DFT results

[r2SCAN+rVV10] free-standing (101) slab of polar orthorhombic (Pca21) ZrO₂ with 8 cation layers, polar direction c, 37 Å² surface cell with 1 H⁺ attached to the negative face and 1 Cl⁻ to the positive face (remark: not checked against measurements): spacing between cation layers 1 and 2 (counted from the polarization's positive face) = 1.641 Å, spacing between cation layers 2 and 3 (counted from the polarization's positive face) = 1.895 Å, spacing between cation layers 3 and 4 (counted from the polarization's positive face) = 1.768 Å, spacing between cation layers 4 and 5 (counted from the polarization's positive face) = 1.873 Å, spacing between cation layers 5 and 6 (counted from the polarization's positive face) = 1.787 Å, spacing between cation layers 6 and 7 (counted from the polarization's positive face) = 1.925 Å
[r2SCAN+rVV10] a free-standing (100) film of 6 cation layers cut from polar orthorhombic (Pca21) Hf0.5Zr0.5O2, polar axis c, Hf and Zr in alternate planes, with 1 HF taken up on each face per 26 Å² cell (remark: not checked against measurements): spacing between cation layers 1 and 2 (counted from the polarization's positive face) = 2.634 Å, spacing between cation layers 2 and 3 (counted from the polarization's positive face) = 2.632 Å, spacing between cation layers 3 and 4 (counted from the polarization's positive face) = 2.631 Å, spacing between cation layers 4 and 5 (counted from the polarization's positive face) = 2.633 Å, spacing between cation layers 5 and 6 (counted from the polarization's positive face) = 2.633 Å
[r2SCAN+rVV10] a free-standing (101) film of 5 cation layers cut from tetragonal (P42/nmc) HfO2, indexed on a 3.6 × 3.6 × 5.2 Å cell, at -1.5% biaxial strain, bare (remark: not checked against measurements): spacing between cation layers 1 and 2 (counted from the surface, mean of both faces) = 2.921 Å, spacing between cation layers 2 and 3 (counted from the surface, mean of both faces) = 2.977 Å